Calculated properties

DFT-HSE06 gives neutral Vac$_{\mathrm{Zn}}$ (next to 3 Se and 1 Te) in Cd$_{4}$Se$_{5}$TeZn$_{2}$ [No. 8] (36-atom cell, chemical potentials of the pure elements) (remark: doubtful: it includes the strain energy of another functional's geometry) a defect formation energy of 3.98 eV.